Q: What does DFT (PBEsol) give for the (001) surface of CoPdGe2 in P21 (14.6 Å thick film)?
A: The surface energy per unit area is 0.87 J m-2.

Task: estimate the GW (G₀W₀@LDA) result for cadmium(II) chloride in P-4m2.
Answer: theoretical energy band gap 5.15 eV
Measurements on CdCl2 (phase not stated) find a band gap of 6.7 eV (35 K, approximate, onset of interband transition above exciton peak, reflectance).

Q: What does DFT (PBEsol) give for the (11-20) surface of AgGaSeTe in P3m1 (9.6 Å film)?
A: The mean NN distance is 2.520 Å, the z_max − z_min of the slab's atomic positions is 9.988 Å and the shortest interatomic distance is 2.389 Å.

Q: What does SevenNet-0+D3(BJ) (machine-learned potential) give for HfGeZrTiO8 in I-4?
A: The arithmetic mean of the Voigt and Reuss shear moduli is 54.52 GPa, the E_Hill is 150.6 GPa, the elastic constant C11 is 353.1 GPa, the elastic constant C12 is 176.7 GPa, the elastic constant C13 is 133.2 GPa and the elastic constant C33 is 317.7 GPa.

Q: What does PBE+D3(BJ) give for a two-dimensional (2D) nanosheet of MoSeTe in P-3m1 (4 layers thick)?
A: The mean NN distance is 2.598 Å, the geometric thickness (center to center of the outermost atoms) is 23.51 Å and the mean spacing of neighbouring layers is 6.697 Å.

Task: estimate the DFT (PBE) result for the (11-20) surface of ordered MgS0.5Se0.5 in R3m (8.3 Å thick film).
Answer: ionisation energy 6.25 eV

Q: What does DFT (PBE) give for a (110) film of MgAg2La (about 10 Å thick (on the ordered crystal's own axes), with Pb for the outermost La)?
A: The work function φ is 3.70 eV.

Task: estimate the DFT (PBE) result for a neutral sulfur interstitial (S_i) in 6H-zinc sulphide (supercell size: 36 atoms, chemical potential limit: Zn-rich).
Answer: ΔE_f 3.95 eV